We ran PBEsol on GaBP2 [P-4m2, tetragonal] and found that its calculated smallest direct gap is 0.625 eV.
When a two-dimensional structure of WSeTe (+0.5% uniaxial strain along a shortest lattice vector) is calculated with PBE, the calculated smallest direct gap is 1.413 eV.
When Cd2HgZnSe4 [Cm, monoclinic] (+1% biaxial strain in the (001) plane) is calculated with r²SCAN+D3(BJ), the calculated smallest direct gap is 0.519 eV.
We ran HSE06 on Ga4PAsSb2 [Cm, monoclinic] and found that its calculated smallest direct gap is 1.047 eV.
We ran PBE on SiGe [R-3m, rhombohedral] and found that its calculated smallest direct gap is 0.398 eV.
When Sn3PbO4 [R3m, rhombohedral] (at 1 GPa) is calculated with r2SCAN, the calculated smallest direct gap is 1.734 eV.
We ran HSE06@PBE on CaCN2 [R-3m, rhombohedral] (+1.2% uniaxial strain along [11-20]) and found that its calculated smallest direct gap is 5.449 eV.
When MgSn5O6 [P3m1] is calculated with BLYP, the calculated smallest direct gap is 1.233 eV.
We ran PBEsol on Tl2SrPbI6 [C2/m, monoclinic] (-3% biaxial strain in the (001) plane) and found that its calculated smallest direct gap is 2.287 eV.
We ran PBEsol0 on chalcopyrite CuGaSe2 and found that its calculated smallest direct gap is 1.905 eV. In the lab, it shows a band gap of 1.68 eV (bulk).
We ran PBE on LiCuBr2 [P-4m2, tetragonal] (-1.5% biaxial strain in the (001) plane) and found that its calculated smallest direct gap is 1.869 eV.
We ran HSEsol on HgS [P6_3mc, hexagonal] and found that its calculated smallest direct gap is 0.363 eV. Experimentally, HgS (cinnabar (alpha), P3121) has a band gap of 2.1 eV (direct).
We ran LDA+U on Na2H2OS [Pm] and found that its calculated smallest direct gap is 2.674 eV.
We ran HSE06@PBE on InGaAlN3 [P3m1] and found that its calculated smallest direct gap is 1.861 eV.
When CdI2-type MgI2 is calculated with GW (G0W0 from PBE), the calculated smallest direct gap is 5.462 eV.
When SnGeSi2O8 [C2, monoclinic] is calculated with HSE06@PBE, the calculated smallest direct gap is 5.282 eV.